{"compound": "Al2PSb", "space_group": "Pmc21", "system": "-0.5% biaxial strain in the (001) plane", "method": "r²SCAN", "remark": "without LO-TO splitting", "maximum zone-center phonon frequency (no LO-TO splitting) [1/cm]": 425}
{"compound": "corundum-type vanadium sesquioxide", "system": "[0001] axis strained uniaxially by +0.8%", "method": "GGA-PBEsol", "remark": "doubtful; without LO-TO splitting", "maximum zone-center phonon frequency (no LO-TO splitting) [1/cm]": 629}
{"compound": "Ge2C3", "space_group": "R3m", "method": "PET-MAD-S 1.6 (machine-learned potential)", "mean atomic volume [A^3/atom]": 10.7}
{"compound": "Sr3SSe2", "space_group": "P-3m1", "method": "r²SCAN", "computed band-gap energy [eV]": 2.69}